DFT results

At the rev-vdW-DF2 level, an ordered monolayer of the phosphonic acid C8H19O3P (R-PO(OH)2 → RPO3H* + H*, R = octyl, H* on a surface anion) on bare anatase TiO2(101) (3.45 molecules per nm², 2 per cell) (remark: this kind of calculation missed its lab check; such tilts were far too large) shows a mean tilt of the tails from the surface normal of 51.5 degrees.
At the rev-vdW-DF2 level, an ordered monolayer of the thiol C6H6S (R-SH → RS* + ½ H2, R = phenyl) on bare Ta(110) (4.35 molecules per nm², 2 per cell) (remark: this kind of calculation missed its lab check; such tilts were far too large) shows a mean tilt of the tails from the surface normal of 7.5 degrees.
At the rev-vdW-DF2 level, an ordered monolayer of the aminosilane C15H35NSi (O-H* + R-SiMe2(NMe2) → O-SiMe2R* + HNMe2, R = undecyl) on hydroxylated α-Al₂O₃(0001) surface with 15.3 bridging OH groups per nm² (3.41 molecules/nm², 2 per cell) (remark: this kind of calculation missed its lab check; such tilts were far too large) shows a mean tilt of the tails from the surface normal of 49.5 degrees.
At the rev-vdW-DF2 level, an ordered monolayer of the carboxylic acid C13H26O2 (R-COOH → RCOO* + H*, R = dodecyl, H* on a surface anion) on pristine (1̄11) facet of monoclinic-phase HfO₂ (4.58 molecules/nm², 2 per cell) (remark: this kind of calculation missed its lab check; such tilts were far too large) shows a mean tilt of the tails from the surface normal of 42 degrees.